Ru2SnSeS2 (Pc), ε_biax = -1% in the (010) plane / SevenNet-0+D3(BJ) (machine-learned potential) / energy relative to the unstrained cell: 1.172 meV/atom / mean in-plane stress, positive in tension: -1.093 GPa
ordered FeGe0.25Si0.75 (R3), ε_biax = +2% in the (0001) plane / PET-OMat-S (machine-learned potential) / energy relative to the unstrained cell: 11.05 meV/atom / mean in-plane stress, positive in tension: 7.494 GPa
Ni6GaSi (P4/mmm), +2% [110] uniaxial strain, lateral dimensions fixed / SevenNet-l3i5 (machine-learned potential) / energy relative to the unstrained cell: 4.028 meV/atom / uniaxial stress, positive in tension: 5.634 GPa
ZrVWC2 (R3m), ε_biax = +2.4% in the (0001) plane / PET-OMat-S (machine-learned potential) / energy relative to the unstrained cell: 16.87 meV/atom / mean in-plane stress, positive in tension: 9.318 GPa
barium titanium oxide (BaTiO3) (Amm2), ε_biax = -1.2% in the (100) plane / PBE / energy relative to the unstrained cell: 1.645 meV/atom / mean in-plane stress, positive in tension: -1.578 GPa
Si2CGe (Cm), ε_biax = -2% in the (001) plane / CHGNet 0.3.0 (machine-learned potential) (remark: doubtful: it relaxed to a cell whose proportions differ from the given one's by over 8%) / energy relative to the unstrained cell: 6.471 meV/atom / mean in-plane stress, positive in tension: -3.546 GPa
Mg2TiGeO6 (R3), +1% biaxial strain in (0001), no Poisson relaxation / PBE / energy relative to the unstrained cell: 2.507 meV/atom / mean in-plane stress, positive in tension: 4.290 GPa
Ta2Nb2AsP3 (C2), -2% [100] uniaxial strain / r2SCAN / energy relative to the unstrained cell: 8.154 meV/atom / uniaxial stress, positive in tension: -8.054 GPa
InGaPAs (Pm), ε_biax = +3% in the (100) plane / PET-OMat-S (machine-learned potential) / energy relative to the unstrained cell: 17.22 meV/atom / mean in-plane stress, positive in tension: 3.499 GPa
palladium(II) selenide (PdSe) (P42/m), -2% [100] uniaxial strain / MACE-MPA-0 (machine-learned potential) / energy relative to the unstrained cell: 1.489 meV/atom / uniaxial stress, positive in tension: -1.117 GPa
AlSc3O6 (R3), -3% [0001] uniaxial strain / PET-MAD-S 1.6 (machine-learned potential) / energy relative to the unstrained cell: 6.916 meV/atom / uniaxial stress, positive in tension: -6.785 GPa
VW (Cmmm), ε_biax = -3% in the (001) plane / CHGNet 0.3.0 (machine-learned potential) / energy relative to the unstrained cell: 26.16 meV/atom / mean in-plane stress, positive in tension: -9.127 GPa
Li2CdZnF6 (R3), +1.6% [11-20] uniaxial strain / SevenNet-0 (machine-learned potential) / energy relative to the unstrained cell: 0.664 meV/atom / uniaxial stress, positive in tension: 1.116 GPa
beta-tungsten diphosphide, +2% [010] uniaxial strain / PET-MAD-S 1.6 (machine-learned potential) / energy relative to the unstrained cell: 6.056 meV/atom / uniaxial stress, positive in tension: 6.596 GPa
ordered PbTe0.5S0.5 (R-3m), -1% [11-20] uniaxial strain / MACE-MPA-0 (machine-learned potential) / energy relative to the unstrained cell: 0.430 meV/atom / uniaxial stress, positive in tension: -0.435 GPa
RbTlBi2O4 (C2), +2% uniaxial strain along [100] / PBE / energy relative to the unstrained cell: 0.705 meV/atom / uniaxial stress, positive in tension: 0.465 GPa
Li2Ni3NbO8 (P63mc), ε_biax = -3% in the (0001) plane / SevenNet-l3i5 (machine-learned potential) / energy relative to the unstrained cell: 10.92 meV/atom / mean in-plane stress, positive in tension: -5.788 GPa
CaF2 (Fm-3m), -1% biaxial strain in the (001) plane / PBEsol / energy relative to the unstrained cell: 2.029 meV/atom / mean in-plane stress, positive in tension: -1.917 GPa
InGa3P3As (Cm), -3% biaxial strain in (001), no Poisson relaxation / GFN1-xTB (tight binding) / energy relative to the unstrained cell: 22.41 meV/atom / mean in-plane stress, positive in tension: -5.470 GPa
SnMgO2, two-dimensional crystal, εxx = +3%, other strain components zero, x ∥ shortest lattice vector / PBE / energy relative to the unstrained cell: 5.552 meV/atom / uniaxial stress, positive in tension: 1.575 N/m
bismuth antimonide (BiSb) (R3m), +4.5% biaxial strain in (11-20), no Poisson relaxation / PBEsol / energy relative to the unstrained cell: 33.80 meV/atom / mean in-plane stress, positive in tension: 3.310 GPa
beta-strontium disilicide (I41/amd), +1.5% biaxial strain in (001), no Poisson relaxation / PET-OMAD-S (machine-learned potential) / energy relative to the unstrained cell: 3.470 meV/atom / mean in-plane stress, positive in tension: 1.625 GPa
Nb3WO8 (P2/m), -2% [010] uniaxial strain / PBE (remark: doubtful) / energy relative to the unstrained cell: 3.904 meV/atom
BaPbSr2Hf4O12 (I4/mmm), +1% biaxial strain in (001), no Poisson relaxation / r2SCAN / energy relative to the unstrained cell: 3.548 meV/atom / mean in-plane stress, positive in tension: 4.260 GPa